{"compound": "wurtzite gallium nitride", "space_group": "P63mc, no. 186", "system": "Fe-Ge pair (Fe_Ga–Ge_Ga), charge 0, spin 2, about C1 symmetry, nucleus: Ga with 4 N at 1.94 to 1.95 Å, 3.22 Å from the atom with the most spin", "method": "PBEsol on HSE06 geometries", "remark": "the sign means little, as η is near 1", "e²qQ/h for ⁶⁹Ga [MHz]": -5.20}
{"compound": "monoclinic ZrO2", "space_group": "P21/c", "system": "Ga on Zr's site next to Hf on Zr's site, charge 0, spin 1/2, about C1 symmetry, nucleus: Ga with 6 O at 1.91 to 2.17 Å, part of the defect, 2.17 Å from the atom with the most spin", "method": "HSE", "remark": "a lower, rearranged state exists", "e²qQ/h for ⁶⁹Ga [MHz]": 24.4, "EFG asymmetry parameter η": 0.39, "∫(ρ↑ − ρ↓) dV over the atom's Voronoi cell [electrons]": -0.007, "net s-electron spin within the atom's projector augmented-wave sphere [electrons]": -0.002, "atomic p spin population ρp (PAW sphere) [electrons]": -0.005, "d-orbital spin population in the atom's PAW sphere [electrons]": -0.001}
{"compound": "beta-Ga2O3", "space_group": "C2/m", "system": "Ag on Ga's site, charge 0, spin 1, on the Ga site with 6 O at a mean 2.00 Å, about Cs symmetry, nucleus: Ga with 6 O at 1.93 to 2.06 Å, 3.08 Å from the atom with the most spin, mean of 2 alike", "method": "DD-PBE0 on HSE06 geometries", "e²qQ/h for ⁶⁹Ga [MHz]": -5.66, "∫(ρ↑ − ρ↓) dV over the atom's Voronoi cell [electrons]": -0.002}
{"compound": "IGZO", "space_group": "P2/m, no. 10", "system": "In-site W (W_In), Ga and Zn ordered in rows, charge +1, spin 1, on the In site with 6 O at a mean 2.19 Å, about C2h symmetry, nucleus: Ga with 5 O at 1.86 to 2.16 Å, 3.61 Å from the atom with the most spin, mean of 2 alike", "method": "PBEsol on HSE06 geometries", "remark": "sensitive to the k-mesh", "e²qQ/h for ⁶⁹Ga [MHz]": 15.1, "∫(ρ↑ − ρ↓) dV over the atom's Voronoi cell [electrons]": 0.001}
{"compound": "wurtzite aluminum nitride", "system": "Ga-Y pair (Ga_Al–Y_Al), charge +1, spin 1/2, about C1 symmetry, nucleus: Ga with 4 N at 1.90 to 1.97 Å, part of the defect, 1.97 Å from the atom with the most spin", "method": "PBEsol on HSE06 geometries", "e²qQ/h for ⁶⁹Ga [MHz]": 19.4, "∫(ρ↑ − ρ↓) dV over the atom's Voronoi cell [electrons]": -0.001}